Computed values

tetragonal LiSbS (space group P4/nmm) by the RPA on a reaction (on r²SCAN's orbitals) -> energy given off on taking up O2 by the RPA 5.69 eV per molecule